DFT results

crystal, space group, case, theory, result
Si3C, "R-3m, rhombohedral", "neutral Si vacancy (next to 3 C), simulation box of 32 atoms", GFN1-xTB (tight binding), electronic DOS in a window of about ±0.4 eV centered on the Fermi energy 0.246 states/eV per atom
CsCl-type RuSi, Pm-3m, -, LDA, average volume per atom 12.1 Å^3/atom